r²SCAN gives monoclinic YTiBO$_{5}$ (space group #15) a r2SCAN gap without SOC of 3.17 eV.
r²SCAN gives TlAcF4 (space group I41/amd) a r2SCAN gap without SOC of 5.00 eV.